| Compound | Symmetry | Functional | Result |
|---|---|---|---|
| Fe1 Mn1 N2 | I$\bar{4}$2d, No. 122 | r²SCAN | magnetization M 0.2 μB per atom |
| UCuSb2 | P21/m | r2SCAN+rVV10 | maximum magnetic moment on an individual atom 2.53 Bohr magnetons; Fermi-level spin polarization magnitude 70 % |